Formula & Space group & Method & Remark & Formation enthalpy [eV per atom] & lab value \\
\hline
cubic ordered SrTe₀.₇₅S₀.₂₅ & Pm-3m & LDA & doubtful: it includes the strain energy of another functional's geometry & -1.83 & - \\
rhombohedral InO₃Sb & R3m & MACE-MPA-0 (machine-learned potential) & - & -1.54 & - \\
cubic GeRhRuTi & F-43m & MACE-MPA-0 (machine-learned potential) & - & -0.66 & - \\
trigonal C₃Hf₂Nb & P-3m1 & GGA-PBEsol & - & -0.90 & - \\
triclinic BrIS₂V & P-1 & LDA & doubtful: it includes the strain energy of another functional's geometry & -0.88 & - \\
monoclinic AuBi₃In₂ & Cm & PET-OMAD-S (machine-learned potential) & - & 0.01 & - \\
PdSnS4 & C2/m & rVV10 & - & -0.41 & - \\
tetragonal Ge₂PdTa & P4/nmm & r²SCAN & - & -0.23 & - \\
tetragonal CsNaSe & P4₂/mmc & HSE06 & - & -0.98 & - \\
K3Ag3P2 & R-3m & LDA & - & -0.35 & - \\
TaW4Mo & P-3m1 & HSE06 & - & -0.08 & - \\
rhombohedral CGeSi₈ & R3m & BEEF-vdW & - & 0.20 & - \\
monoclinic Ba₃Cd₂Sb₄ & C2/m & GGA-PBEsol & - & -0.80 & - \\
rhombohedral As₂Ga₇Sb₅ & R3m & r²SCAN & - & -0.27 & - \\
cubic MgNi₄Ti & F-43m & GGA-PBEsol & - & -0.33 & - \\
orthorhombic B₂ScTa & Amm2 & r²SCAN & - & -0.68 & - \\
rhombohedral MoTa₂W₄ & R-3m & PET-MAD-S 1.6 (machine-learned potential) & - & -0.10 & - \\
tetragonal Al₂Cu & I4₁/amd & PET-OMAD-S (machine-learned potential) & - & -0.10 & Al2Cu (θ, I4/mcm): formation enthalpy -40.2 kJ/mol \\
tetragonal AlAsCa₄ & P4/mmm & PET-OMat-S (machine-learned potential) & - & -0.51 & - \\
cubic HfNb₃P₄ & Pm-3m & GGA-PBEsol & - & -0.83 & - \\
orthorhombic In₃Pd₂TiZr₂ & Amm2 & r²SCAN & - & -0.54 & - \\
cubic AgBr₄Cu₃ & P-43m & PET-OMat-S (machine-learned potential) & - & -0.37 & - \\
V4C2As3P & Pm & BEEF-vdW & - & -0.37 & - \\
rhombohedral Se₃SiZn & R-3 & r2SCAN+D3(BJ) & - & -0.45 & - \\